Relaxed structures from a DFT study of the Ga vacancy at the perfect basal screw dislocation in GaN (P63mc)

They can include metastable forms and reference structures, such as a clean host or a free molecule. Learned potentials proposed many of the starting structures, and made any amorphous part.

The defect in the dipole's cell (Ga287N288, charge -2, net moment 1 μB), relaxed in r2SCAN:
575
Lattice="16.6421 -15.5336 1.5917 16.5744 15.5336 -1.592 0 0 12.7345" pbc="T T T"
N 23.249 7.492 -0.711
Ga 10.362 8.081 -0.618
N 12.203 7.448 -0.467
Ga 21.423 8.1 -0.521
N 21.426 10.057 -0.502
Ga 12.2 10.677 -0.486
N 21.428 4.881 -0.391
Ga 12.219 5.499 -0.407
N 17.729 7.463 -0.402
Ga 15.892 8.094 -0.393
N 15.891 10.045 -0.403
Ga 17.732 10.68 -0.4
N 15.897 4.867 -0.298
Ga 17.737 5.51 -0.305
N 17.727 12.633 -0.332
Ga 15.886 13.27 -0.31
N 12.201 2.262 -0.169
N 17.708 2.277 -0.091
Ga 15.887 2.916 -0.119
Ga 21.357 2.92 -0.118
Ga 29.71 2.914 0.12
N 15.925 -0.317 0.159
Ga 12.24 0.315 0.191
Ga 17.762 0.33 0.153
N 3.861 2.27 0.198
N 26.08 2.26 0.164
N 17.771 -2.905 0.346
Ga 15.935 -2.265 0.313
N 21.415 -0.365 0.297
N 12.249 -2.913 0.39
N 10.428 -0.326 0.38
Ga 24.366 3.042 0.365
Ga 10.413 -2.274 0.526
Ga 21.45 -2.285 0.468
Ga 23.235 0.327 0.497
Ga 26.08 5.516 0.531
N 10.411 -5.487 0.633
Ga 7.61 2.897 0.561
N 7.614 4.846 0.614
Ga 23.308 -4.851 0.68
N 23.294 -2.909 0.678
N 27.008 -5.506 0.949
Ga 6.701 -4.863 0.92
N 24.251 4.88 0.859
Ga 24.2 8.075 0.853
N 6.688 -2.899 0.954
Ga 9.443 5.485 0.971
N 9.43 7.435 0.96
Ga 26.999 -2.253 1.066
N 20.49 7.461 1.088
Ga 13.129 8.089 1.131
N 13.13 10.037 1.111
Ga 20.502 10.674 1.109
N 28.84 -2.911 1.196
Ga 4.852 -2.28 1.165
N 27.007 -0.309 1.208
N 13.143 4.858 1.21
Ga 20.504 5.503 1.199
N 14.968 7.455 1.2
Ga 18.658 8.092 1.182
N 18.657 10.047 1.183
Ga 14.967 10.679 1.19
Ga 6.645 0.341 1.308
N 9.392 2.244 1.252
N 18.653 4.874 1.293
Ga 14.979 5.504 1.28
N 14.966 12.628 1.268
Ga 18.654 13.265 1.267
N 4.837 -0.325 1.379
N 32.53 -0.315 1.433
Ga 28.822 0.327 1.386
Ga 13.133 2.911 1.415
Ga 1.141 0.328 1.464
N 14.96 2.271 1.489
N 20.399 2.259 1.5
Ga 18.615 2.92 1.497
N 14.991 -13.258 1.687
Ga 18.679 -12.615 1.733
Ga 15.001 0.322 1.734
N 28.798 2.272 1.713
N 13.173 -0.322 1.799
N 18.658 -0.326 1.78
Ga 20.494 0.324 1.826
Ga 4.796 2.921 1.83
Ga 26.953 2.914 1.84
N 13.18 -10.67 1.933
N 18.702 -10.665 1.897
Ga 15.01 -10.033 1.888
N 15.011 -2.908 1.919
Ga 18.689 -2.27 1.939
Ga 20.536 -10.025 1.994
N 15.014 -8.08 1.977
Ga 13.169 -7.449 2.032
Ga 18.695 -7.443 2.007
N 18.694 -5.498 2.01
Ga 15.013 -4.858 1.992
Ga 13.173 -2.272 1.957
Ga 9.445 0.313 1.963
N 6.59 2.235 2.021
N 20.536 -8.079 2.101
N 13.176 -5.496 2.062
Ga 20.536 -4.869 2.093
N 20.516 -2.933 2.053
N 26.994 4.862 2.103
N 9.476 -8.068 2.188
Ga 9.473 -4.862 2.239
N 9.464 -2.906 2.159
N 24.26 -0.344 2.15
Ga 6.665 5.484 2.196
Ga 24.235 -7.453 2.314
N 24.24 -5.505 2.293
Ga 24.235 -2.269 2.29
N 7.636 -5.493 2.494
Ga 26.077 -4.859 2.529
Ga 7.639 -2.266 2.535
Ga 23.285 5.413 2.518
N 23.274 7.402 2.46
N 26.069 -2.918 2.62
N 10.387 4.846 2.605
Ga 10.362 8.08 2.566
N 12.203 7.447 2.716
Ga 21.443 8.067 2.658
N 21.437 10.032 2.679
Ga 12.202 10.674 2.698
N 3.917 -2.904 2.758
Ga 29.765 -2.264 2.811
N 7.685 -0.319 2.751
Ga 26.016 0.337 2.813
Ga 10.377 2.903 2.843
N 21.432 4.849 2.782
Ga 12.218 5.498 2.777
N 17.73 7.46 2.782
Ga 15.894 8.092 2.791
N 15.893 10.043 2.78
Ga 17.734 10.677 2.784
N 15.898 4.866 2.886
Ga 17.74 5.507 2.88
N 17.73 12.63 2.851
Ga 15.889 13.267 2.873
N 2.076 -0.317 3.029
N 29.774 -0.317 2.959
Ga 3.9 0.333 3.019
Ga 31.598 0.325 3.041
N 23.062 2.114 3.033
N 12.201 2.261 3.017
Ga 21.374 2.881 3.049
N 17.696 2.274 3.113
Ga 15.88 2.916 3.073
N 17.756 -13.259 3.3
Ga 15.918 -12.618 3.29
N 15.915 -0.319 3.349
Ga 17.748 0.327 3.346
Ga 29.738 2.915 3.309
Ga 12.241 0.315 3.376
N 3.863 2.27 3.379
N 26.015 2.26 3.444
N 15.941 -10.668 3.466
Ga 12.251 -10.035 3.549
Ga 17.773 -10.027 3.493
N 17.765 -2.908 3.538
Ga 15.93 -2.267 3.499
N 21.394 -0.374 3.469
N 21.466 -10.663 3.587
N 12.246 -8.079 3.631
N 17.774 -8.079 3.591
Ga 15.933 -7.443 3.57
N 15.935 -5.493 3.586
Ga 17.775 -4.855 3.594
N 12.248 -2.915 3.574
Ga 21.443 -2.294 3.65
N 10.428 -0.327 3.564
Ga 23.208 0.316 3.619
Ga 21.466 -7.447 3.711
N 21.467 -5.502 3.704
Ga 12.247 -4.865 3.659
Ga 10.413 -2.274 3.711
Ga 7.61 2.898 3.745
Ga 26.057 5.487 3.75
Ga 10.402 -7.45 3.774
N 10.409 -5.494 3.818
N 7.614 4.846 3.798
N 23.303 -8.099 3.884
Ga 23.307 -4.856 3.868
N 23.288 -2.914 3.867
Ga 24.2 8.057 4.032
N 27.009 -5.508 4.133
Ga 6.701 -4.859 4.105
N 6.688 -2.898 4.138
N 24.238 4.846 4.123
N 9.429 7.436 4.145
Ga 27.007 -2.26 4.247
Ga 24.23 2.893 4.204
Ga 9.443 5.486 4.156
Ga 4.852 -2.278 4.349
N 20.5 7.451 4.267
Ga 13.13 8.088 4.314
N 13.132 10.034 4.294
Ga 20.506 10.667 4.287
N 28.847 -2.916 4.379
N 27.025 -0.321 4.382
N 9.391 2.244 4.436
N 13.143 4.858 4.394
Ga 20.517 5.493 4.379
N 14.968 7.454 4.383
Ga 18.665 8.087 4.363
N 18.661 10.042 4.366
Ga 14.969 10.677 4.373
Ga 6.644 0.343 4.492
N 18.663 4.872 4.476
Ga 14.98 5.504 4.464
N 14.971 12.625 4.451
Ga 18.655 13.263 4.45
N 4.837 -0.324 4.563
N 32.537 -0.317 4.613
Ga 1.147 0.326 4.646
Ga 28.836 0.323 4.567
Ga 13.131 2.911 4.602
N 14.958 2.272 4.681
N 20.425 2.264 4.697
Ga 18.632 2.918 4.684
N 15.005 -13.26 4.867
Ga 18.683 -12.614 4.912
Ga 14.999 0.323 4.924
N 28.837 2.269 4.892
N 13.172 -0.322 4.985
N 18.665 -0.322 4.967
Ga 20.499 0.333 5.01
Ga 4.795 2.921 5.013
Ga 27.001 2.914 5.034
N 13.187 -10.669 5.117
N 18.703 -10.663 5.078
Ga 15.016 -10.029 5.071
N 15.01 -2.907 5.107
Ga 13.172 -2.272 5.143
Ga 18.691 -2.266 5.125
Ga 9.445 0.314 5.146
Ga 20.537 -10.023 5.178
N 15.015 -8.077 5.162
Ga 13.171 -7.445 5.217
Ga 18.698 -7.439 5.191
N 13.177 -5.494 5.245
N 18.698 -5.492 5.195
Ga 15.014 -4.856 5.177
N 20.522 -2.916 5.25
N 6.589 2.235 5.205
N 20.537 -8.077 5.288
Ga 20.54 -4.858 5.283
N 9.462 -2.908 5.342
N 24.279 -0.329 5.306
N 27.014 4.864 5.295
N 9.472 -8.086 5.377
Ga 9.47 -4.865 5.422
Ga 6.664 5.486 5.379
Ga 24.234 -7.451 5.5
N 24.239 -5.503 5.48
Ga 24.242 -2.256 5.47
N 23.271 7.434 5.649
N 7.634 -5.507 5.671
Ga 26.077 -4.859 5.711
Ga 7.639 -2.263 5.719
Ga 23.289 5.464 5.747
N 26.071 -2.92 5.798
N 10.386 4.846 5.788
Ga 10.362 8.083 5.751
Ga 21.437 8.076 5.843
N 3.918 -2.909 5.939
N 7.685 -0.318 5.934
N 12.202 7.448 5.9
N 21.435 10.038 5.863
Ga 12.204 10.671 5.881
Ga 29.771 -2.268 5.994
Ga 26.053 0.339 5.985
Ga 10.375 2.904 6.027
N 21.44 4.87 5.973
Ga 12.217 5.499 5.961
N 17.731 7.459 5.962
Ga 15.895 8.092 5.973
N 15.894 10.042 5.964
Ga 17.735 10.678 5.965
N 17.73 12.63 6.034
N 29.79 -0.324 6.137
N 23.224 2.242 6.118
N 15.902 4.866 6.069
Ga 17.744 5.506 6.06
Ga 15.889 13.267 6.058
N 2.076 -0.319 6.215
Ga 3.9 0.334 6.204
Ga 31.61 0.324 6.222
N 12.198 2.262 6.202
Ga 21.436 2.908 6.212
N 17.712 2.277 6.3
Ga 15.891 2.916 6.259
N 17.769 -13.261 6.48
Ga 15.939 -12.615 6.468
N 15.926 -0.315 6.535
Ga 17.762 0.332 6.536
Ga 29.786 2.923 6.479
N 15.949 -10.665 6.647
N 21.447 -0.317 6.647
Ga 12.239 0.316 6.561
N 3.863 2.27 6.564
N 26.05 2.26 6.599
Ga 12.261 -10.026 6.737
Ga 17.78 -10.023 6.676
N 17.771 -2.9 6.727
Ga 15.934 -2.264 6.685
N 10.427 -0.326 6.747
N 21.466 -10.663 6.771
N 12.25 -8.072 6.814
N 17.778 -8.074 6.775
Ga 15.938 -7.438 6.754
N 15.94 -5.488 6.77
Ga 12.247 -4.864 6.843
Ga 17.779 -4.847 6.78
N 12.247 -2.914 6.758
Ga 21.467 -2.256 6.834
Ga 23.27 0.369 6.772
Ga 21.468 -7.438 6.896
N 21.473 -5.49 6.89
Ga 10.412 -2.272 6.894
Ga 7.609 2.898 6.929
Ga 26.068 5.499 6.945
Ga 10.402 -7.449 6.959
N 10.409 -5.493 6.998
N 7.613 4.846 6.981
N 23.303 -8.097 7.068
Ga 23.312 -4.839 7.053
N 23.301 -2.892 7.053
Ga 24.203 8.085 7.218
N 27.008 -5.504 7.318
Ga 6.701 -4.859 7.286
N 6.688 -2.898 7.319
N 24.252 4.878 7.324
Ga 9.442 5.487 7.339
N 9.429 7.437 7.328
Ga 27.013 -2.267 7.425
N 20.491 7.464 7.449
Ga 4.852 -2.278 7.53
N 27.049 -0.34 7.545
Ga 24.306 2.929 7.531
Ga 13.13 8.088 7.498
Ga 18.659 8.093 7.545
N 13.132 10.033 7.479
N 18.657 10.047 7.549
Ga 20.502 10.674 7.47
N 28.853 -2.922 7.562
N 9.389 2.244 7.62
N 13.144 4.859 7.577
Ga 14.981 5.504 7.646
Ga 20.509 5.508 7.564
N 14.969 7.454 7.566
Ga 14.968 10.678 7.557
N 14.968 12.626 7.635
Ga 18.653 13.265 7.634
N 4.836 -0.324 7.747
Ga 6.643 0.343 7.676
Ga 28.854 0.323 7.741
N 18.663 4.874 7.658
N 32.535 -0.318 7.802
Ga 1.145 0.326 7.832
Ga 13.132 2.912 7.784
N 14.959 2.273 7.86
N 20.494 2.292 7.864
Ga 18.669 2.921 7.859
N 15.04 -13.262 8.042
N 28.909 2.264 8.042
Ga 18.683 -12.614 8.098
N 18.704 -0.305 8.15
Ga 15.001 0.324 8.106
N 13.174 -0.321 8.168
Ga 20.55 0.358 8.209
Ga 4.793 2.921 8.198
Ga 27.082 2.909 8.165
N 13.203 -10.661 8.296
N 18.704 -10.663 8.262
Ga 15.027 -10.024 8.255
N 15.021 -8.073 8.344
N 15.011 -2.904 8.289
Ga 13.173 -2.271 8.326
Ga 18.707 -2.252 8.309
Ga 9.444 0.313 8.331
Ga 20.538 -10.022 8.361
Ga 13.177 -7.441 8.401
Ga 18.702 -7.432 8.375
N 13.179 -5.49 8.428
N 18.707 -5.483 8.379
Ga 15.015 -4.853 8.36
N 20.543 -2.885 8.433
N 6.587 2.235 8.389
N 20.538 -8.076 8.469
Ga 20.549 -4.835 8.467
N 9.464 -2.903 8.524
N 24.277 -0.271 8.505
N 27.034 4.867 8.47
N 9.474 -8.072 8.56
Ga 9.475 -4.858 8.605
Ga 6.663 5.485 8.562
Ga 24.235 -7.448 8.682
N 24.241 -5.499 8.661
Ga 24.241 -2.204 8.658
N 23.254 7.484 8.814
N 7.638 -5.485 8.852
Ga 26.074 -4.847 8.894
Ga 7.638 -2.266 8.903
Ga 23.288 5.502 8.942
Ga 10.361 8.085 8.933
N 26.067 -2.905 8.981
N 10.387 4.846 8.971
Ga 21.429 8.094 9.024
N 21.427 10.054 9.048
N 3.917 -2.903 9.121
N 7.685 -0.318 9.117
Ga 26.095 0.36 9.135
Ga 12.218 5.5 9.144
N 12.202 7.449 9.084
N 17.73 7.462 9.146
N 15.892 10.044 9.148
Ga 12.202 10.673 9.065
Ga 17.732 10.68 9.149
Ga 29.767 -2.267 9.18
N 23.236 2.282 9.157
Ga 10.375 2.904 9.21
N 21.423 4.907 9.16
Ga 17.742 5.509 9.241
Ga 15.893 8.093 9.157
N 17.727 12.632 9.219
Ga 15.885 13.268 9.243
N 29.779 -0.323 9.33
N 15.9 4.868 9.251
N 2.074 -0.318 9.4
Ga 3.898 0.334 9.388
Ga 31.6 0.324 9.41
N 12.199 2.262 9.383
Ga 15.894 2.917 9.433
Ga 21.452 2.971 9.422
N 17.717 2.28 9.461
N 26.145 2.208 9.622
N 17.768 -13.261 9.668
Ga 15.935 -12.618 9.662
N 15.933 -0.313 9.713
Ga 12.239 0.316 9.744
Ga 17.771 0.336 9.711
N 3.861 2.27 9.749
Ga 29.758 2.91 9.68
N 15.95 -10.666 9.834
N 21.517 -0.265 9.844
Ga 12.267 -10.023 9.919
Ga 17.78 -10.024 9.86
Ga 15.939 -7.437 9.939
N 12.249 -2.913 9.942
N 17.774 -2.897 9.903
Ga 15.937 -2.262 9.866
N 10.427 -0.325 9.931
N 21.465 -10.663 9.954
N 12.258 -8.068 9.995
N 17.779 -8.074 9.956
N 15.941 -5.487 9.953
Ga 12.249 -4.863 10.027
Ga 17.78 -4.845 9.961
Ga 21.491 -2.217 10.021
Ga 10.408 -7.447 10.144
Ga 21.469 -7.44 10.077
N 21.476 -5.493 10.067
Ga 10.413 -2.272 10.078
Ga 23.367 0.505 10.054
Ga 7.609 2.898 10.113
Ga 26.006 5.472 10.108
N 10.412 -5.486 10.18
Ga 23.313 -4.836 10.231
N 23.309 -2.891 10.231
N 7.613 4.846 10.164
N 23.303 -8.098 10.25
Ga 24.206 8.06 10.396
N 27.007 -5.501 10.499
Ga 6.7 -4.86 10.474
N 6.688 -2.896 10.504
N 24.216 4.991 10.473
Ga 9.443 5.487 10.522
N 9.429 7.437 10.511
Ga 27.006 -2.263 10.614
N 20.489 7.473 10.638
N 28.847 -2.919 10.746
Ga 4.851 -2.278 10.714
N 14.968 7.456 10.75
Ga 13.129 8.089 10.682
Ga 18.656 8.096 10.73
N 13.13 10.036 10.664
N 18.654 10.05 10.734
Ga 14.966 10.68 10.741
Ga 20.498 10.68 10.656
N 27.029 -0.337 10.755
N 9.39 2.245 10.803
N 13.144 4.859 10.76
N 18.653 4.881 10.843
Ga 14.98 5.505 10.829
Ga 20.498 5.516 10.756
N 14.963 12.629 10.82
Ga 18.652 13.267 10.818
N 4.836 -0.323 10.93
Ga 6.644 0.342 10.86
Ga 28.827 0.332 10.93
N 32.529 -0.317 10.989
Ga 1.14 0.327 11.017
N 14.962 2.273 11.037
N 20.455 2.295 11.017
Ga 13.134 2.912 10.965
Ga 18.647 2.926 11.031
N 15.024 -13.263 11.238
N 28.814 2.274 11.243
Ga 26.922 2.9 11.237
Ga 18.68 -12.615 11.286
N 13.175 -0.321 11.349
N 18.7 -0.308 11.325
Ga 15.003 0.324 11.285
N 18.702 -10.664 11.448
Ga 15.023 -10.029 11.44
Ga 20.547 0.357 11.38
Ga 4.794 2.92 11.382
N 13.2 -10.67 11.483
Ga 20.536 -10.024 11.545
N 15.019 -8.077 11.527
Ga 15.015 -4.855 11.543
N 15.012 -2.905 11.469
Ga 13.174 -2.271 11.508
Ga 18.707 -2.256 11.487
Ga 9.444 0.313 11.514
Ga 13.175 -7.445 11.586
Ga 18.699 -7.437 11.558
N 13.178 -5.493 11.614
N 18.703 -5.49 11.559
Ga 20.545 -4.848 11.638
N 20.537 -2.905 11.59
N 6.588 2.235 11.573
N 27.006 4.847 11.638
N 9.485 -8.064 11.737
N 20.537 -8.078 11.65
N 9.464 -2.905 11.708
N 24.28 -0.307 11.717
Ga 6.664 5.484 11.746
N 24.24 -5.501 11.842
Ga 9.471 -4.863 11.788
Ga 24.241 -2.239 11.839
Ga 24.235 -7.45 11.864
N 7.637 -5.492 12.04
Ga 23.268 5.52 12.017
Ga 26.075 -4.854 12.08
Ga 7.638 -2.266 12.086
N 26.068 -2.914 12.172
N 10.387 4.846 12.155
N 3.915 -2.898 12.307
N 7.685 -0.318 12.301
Ga 26.046 0.324 12.334
Ga 29.762 -2.261 12.362
Ga 10.377 2.903 12.393
N 29.768 -0.315 12.516
N 22.992 2.059 12.517
N 2.073 -0.316 12.583
Ga 3.899 0.333 12.571
Ga 31.59 0.328 12.595
N 17.76 -13.26 12.855
Ga 15.923 -12.619 12.851
N 15.945 -10.668 13.021
Ga 17.776 -10.027 13.045
N 21.465 -10.663 13.138
Ga 12.245 -10.042 13.09
N 17.776 -8.078 13.14
Ga 15.935 -7.442 13.123
N 15.938 -5.492 13.136
Ga 17.778 -4.852 13.142
N 12.25 -8.081 13.18
N 21.469 -5.499 13.248
Ga 12.248 -4.863 13.211
Ga 10.406 -7.444 13.312
Ga 21.466 -7.446 13.259
N 23.303 -8.099 13.433
